Simulation summary

DFT-r2SCAN run on ordered W0.75Mo0.25O3 in Pmmm, under biaxial strain of -0.8% in the (010) plane finished: energy relative to the unstrained cell = 2.742 meV/atom, mean in-plane stress, positive in tension = -3.777 GPa
r2SCAN+D3(BJ) run on HgIInTe in P3m1, under biaxial strain of +1.6% in the (0001) plane finished: mean electron effective mass = 0.14 m_e
DD-r2SCANH run on F4Ge in I-43m, under 1 GPa finished: onset of strong absorption (10 per μm) = 12.69 eV, reflectance at 589 nm = 1.788 %, refractive index at 589 nm = 1.309, extinction coefficient at 589 nm = 0.000, refractive index at 193 nm = 1.337, extinction coefficient at 193 nm = 0.000
vdW-DF-cx run on Ba3Nb2HfO9 in P-3m1 finished: calculated band gap = 0.00 eV
SevenNet-0 (machine-learned potential) run on BiCuSr in P4/nmm (remark: without LO-TO splitting) finished: highest zone-center phonon frequency = 125 cm-1
DFT-r2SCAN run on F6LiNaZr in P312 finished: formation energy = -3.68 eV/atom
DFT-PBEsol run on Cu4Sn2Sr in I4/mcm, under biaxial strain of -1.2% in the (001) plane finished: density of states within about 0.4 eV of the Fermi level = 0.276 states/eV per atom, energy relative to the unstrained cell = 2.082 meV/atom, mean in-plane stress, positive in tension = -1.844 GPa
DFT-r2SCAN run on Rh4TiZnZr2 in R-3m finished: volume = 16.0 Å³/atom